## polar orthorhombic ZrO₂ (space group 29) with cation-site La at 6.25% and compensating O vacancies on 1.56% of the O sublattice, film orientation (111), -3% biaxial strain, single quasi-random Zr₃₀La₂O₆₃ supercell, lowest unconstrained path located for switching 32 formula units
r²SCAN+rVV10 results
remark: not checked against measurements
switching barrier: 25.2 meV per formula unit

## Ca-Si co-doped wurtzite GaN with 16.7% Ca and 16.7% Si on the cation sites, film orientation (0001), -2% biaxial strain, single quasi-random Ga₃₂Ca₈Si₈N₄₈ supercell, lowest unconstrained path located for switching 48 formula units
LDA results
remark: not checked against measurements
switching barrier: 87.5 meV per formula unit